Calculated properties

[r2SCAN ΔSCF on r2SCAN+rVV10 geometries] HfO2(001) (monoclinic, clean surface), surface Hf atom (bonded to 6 O; 0.8 Å below the adsorbate-free surface's top heavy atom) beside intact adsorbed CO, coverage 0.95 per nm² (remark: its lab check passed, but had no case like this; the surface is metastable, as it has a lower form; its calibration, in a metal, may not carry over; a bond of the surface opens; less sure for a transition metal in a compound): binding energy E_b of the hafnium 4f7/2 level with respect to the vacuum level of the surface without adsorbates (calibrated to one measured line) = 22.28 eV
[ωB97X-D3(BJ)] the reactant complex of the gas-phase oxidative addition Ru(Me-amd)2(CO) + SiH2Cl2 → RuH(Me-amd)2(SiHCl2)(CO), singlet; Me-amd: N,N'-dimethylacetamidinate: Si–H separation for the bond that undergoes scission in the reaction = 1.47 Å, Si–H Mayer BO (bond cleaved in the reaction) = 0.94, ruthenium–silicon distance for the bond that the reaction forms = 3.21 Å, Ru-Si Mayer bond order (bond formed by the reaction) = 0.04, ruthenium–hydrogen distance for the bond that the reaction forms = 3.45 Å, Ru-H Mayer bond order (bond formed by the reaction) = 0.00
[r2SCAN+rVV10 on rev-vdW-DF2 geometries] 4H-SiC(0001), with one OH on each top Si atom, ordered monolayer of the silanetriol C6H7F9O3Si (O-H* + R-Si(OH)3 → O-Si(OH)2R* + H2O, R = 1H,1H,2H,2H-perfluorohexyl), 3.05 molecules per nm², 1 per cell (remark: this kind of calculation missed its lab check; on the hexagonally stacked one of this polytype's two terraces; such changes were mostly too negative; the silanes aren't cross-linked; the uncoated slab has two close forms, which differ in work function): change in work function after coating, taken as the vacuum-level step with band bending neglected = 0.37 eV
[optB88-vdW//rev-vdW-DF2] Rh(acac)(cod) adsorbed on Rh(211), acac: acetylacetonate, cod: 1,5-cyclooctadiene (remark: the same calculation in rev-vdW-DF2 missed its lab check on binding energies): Gibbs adsorption energy within the harmonic approximation at 200 °C and 10 Pa = -2.06 eV, Gibbs adsorption energy within the harmonic approximation at 300 °C and 10 Pa = -1.75 eV, Gibbs adsorption energy within the harmonic approximation at 400 °C and 10 Pa = -1.44 eV
[rev-vdW-DF2] p(2×2)-O on Ru(0001) at a quarter monolayer in hcp hollows, band of the Ru-O stretch of O bonded to C and three Ru (2 modes per cell) at the reacting site after the step MeOH → OMe* + H* (MeOH dissociates at a bond to H), 1.0 nm² cell (remark: the product may have lower forms): mean bond length ⟨r⟩ of the stretching bonds = 2.140 Å
[rev-vdW-DF2] CO on Al-terminated NiAl(100) (remark: this method missed its lab check on binding energies): Gibbs adsorption energy within the harmonic approximation at 200 °C and 10 Pa = -0.59 eV, Gibbs adsorption energy within the harmonic approximation at 300 °C and 10 Pa = -0.34 eV, Gibbs adsorption energy within the harmonic approximation at 400 °C and 10 Pa = -0.08 eV
[transition-state theory with Eckart tunneling on CCSD(T)//ωB97X-D3(BJ)] homogeneous gas reaction in which RhH(CO)3 oxidatively adds N2H4 to afford RhH(NH2)2(CO)3 (remark: the same calculation in ωB97M-V missed its lab check on rates; spin-contaminated; may be far slower at low pressure; its basis overbinds saddles with such heavy atoms, so the barrier is probably too low): log₁₀ of the rate coefficient in cm³ molecule⁻¹ s⁻¹ at 100 °C in the high-pressure limit = -39.1, log₁₀ of the rate coefficient in cm³ molecule⁻¹ s⁻¹ at 200 °C in the high-pressure limit = -33.6, log₁₀ of the rate coefficient in cm³ molecule⁻¹ s⁻¹ at 300 °C in the high-pressure limit = -29.9, log₁₀ of the rate coefficient in cm³ molecule⁻¹ s⁻¹ at 400 °C in the high-pressure limit = -27.3
[hybrid DFT (HSE06)] monoclinic ZrO2 (P21/c), Te on O's site, charge -1, spin 1/2, on the O site with 3 Zr at a mean 2.09 Å, about C1 symmetry, nucleus: Te with 4 Zr at 2.60 to 2.93 Å and 5 O at 2.71 to 2.99 Å, part of the defect, 2.6 Å from the atom with the most spin (remark: the isotropic part lacks core polarization; in a test radical the isotropic part was over 25% off the all-electron value): Fermi contact hyperfine coupling of ¹²⁵Te = 83.2 MHz, anisotropic ¹²⁵Te hyperfine constant b (A∥ = a + 2b) = 4.68 MHz